At the r²SCAN level, Ca2Au5Zn5 (Pmmm) shows a shortest Au–Zn distance of 2.65 Å, a nearest-neighbour Zn–Zn distance of 2.65 Å and a shortest Ca–Au distance of 3.02 Å.

According to r²SCAN, Cu2SiSe3 (Cc) has a mean Bader atomic volume of copper of 15.0 Å^3, a mean Bader atomic volume of silicon of 10.1 Å^3 and a mean Bader atomic volume of selenium of 28.0 Å^3.